Task: estimate the DFT (PBEsol) result for B3N2P (I-4m2).
Answer: lowest optical phonon frequency at Γ (imaginary shown as negative) 348.5 cm^-1

Task: estimate the MACE-MPA-0 (machine-learned potential) result for YNiAl2 (Cmmm).
Answer: lowest optical phonon frequency at Γ (imaginary shown as negative) 89.20 cm^-1

Q: What does DFT-LDA give for Cr1 Rh1 Ti2 (P4/mmm, tetragonal)?
A: The lowest optical phonon frequency at Γ (imaginary shown as negative) is 164.6 cm^-1.

Q: What does DFT (PBEsol) give for Ge2 La1 Mg1 Pd2 (P-3m1, trigonal)?
A: The lowest optical phonon frequency at Γ (imaginary shown as negative) is 49.83 cm^-1.

Q: What does PET-MAD-S 1.6 (machine-learned potential) give for Al3 Au1 Rh2 Zr3 (P-62m, hexagonal)?
A: The lowest optical phonon frequency at Γ (imaginary shown as negative) is 96.03 cm^-1.

Task: estimate the MACE-MPA-0 (machine-learned potential) result for Si4 Ta3 Zr2 (P21/c, monoclinic).
Answer: lowest optical phonon frequency at Γ (imaginary shown as negative) 95.57 cm^-1

Q: What does DFT (PBEsol) give for As1 Mn1 Nb1 (P-62m, hexagonal) (remark: not the ground state)?
A: The lowest optical phonon frequency at Γ (imaginary shown as negative) is 97.96 cm^-1.

Task: estimate the MACE-MPA-0 (machine-learned potential) result for Ge3 Ni2 Zr2 (Cmcm, orthorhombic).
Answer: lowest optical phonon frequency at Γ (imaginary shown as negative) 50.08 cm^-1